- reaction Ni(dmap)2* + H* → Ni(dmap)* + Hdmap* on Ni(111), Hdmap: 1-dimethylamino-2-propanol, dmap: 1-dimethylamino-2-propoxide: harmonic transition-state theory on rev-vdW-DF2 (remark: this method missed its lab check on barriers; the saddle is only one stage's, and another may be higher; DFT didn't follow the whole path) log10 of the forward rate constant in s⁻¹ at 200 °C, per site at unit coverages 4.1, log10 of the forward rate constant in s⁻¹ at 300 °C, per site at unit coverages 5.8, log10 of the forward rate constant in s⁻¹ at 400 °C, per site at unit coverages 7.0, 300 °C reverse rate constant per site at unit coverages, log10(k/s⁻¹) 8.8